First-principles data

At the r2SCAN meta-GGA level, Cd2MgTe3 (I-4m2) shows a c33 of 49.78 GPa, a c44 of 19.55 GPa, an isotropic Poisson ratio (VRH) of 0.342, an aggregate compressional wave velocity VP of 3.398 km s⁻¹, a vt (polycrystal) of 1.667 km s⁻¹ and a Debye temperature from elastic constants of 170.8 K.
At the r2SCAN meta-GGA level, Al2AsBi (P-4m2) (on the lattice of Al2AsSb) shows a c33 of 99.81 GPa, a c44 of 43.98 GPa, an isotropic Poisson ratio (VRH) of 0.287, an aggregate compressional wave velocity VP of 4.632 km s⁻¹, a vt (polycrystal) of 2.532 km s⁻¹ and a Debye temperature from elastic constants of 283.6 K.
At the GGA-PBEsol level, tetragonal KMgSb (#129) (with the lattice vectors of KMgBi) shows a c33 of 25.12 GPa, a c44 of 11.35 GPa and an isotropic Poisson ratio (VRH) of 0.195.
According to GGA-PBEsol, trigonal BaPb2S3 (#164) has a c33 of 80.02 GPa and a c44 of 44.22 GPa.
According to GGA-PBEsol, tetragonal Sc2YN3 (#139) (with the lattice vectors of Sc2InN3) has a c33 of 459.1 GPa, a c44 of 149.7 GPa, an isotropic Poisson ratio (VRH) of 0.217, an aggregate compressional wave velocity VP of 9.343 km s⁻¹, a vt (polycrystal) of 5.614 km s⁻¹ and a Debye temperature from elastic constants of 814.6 K.
At the GGA-PBEsol level, tetragonal CaYPS (#123) shows a c33 of 171.5 GPa and a c44 of 42.03 GPa.
According to GFN1-xTB (tight binding), trigonal TaWMo2S8 (#156) has a c33 of 88.94 GPa and a c44 of 7.13 GPa.
According to DFT-LDA, hexagonal Li8TiO6 (#185) has a c33 of 146.2 GPa, a c44 of 64.75 GPa, an isotropic Poisson ratio (VRH) of 0.240, an aggregate compressional wave velocity VP of 7.982 km s⁻¹, a vt (polycrystal) of 4.667 km s⁻¹ and a Debye temperature from elastic constants of 741.9 K.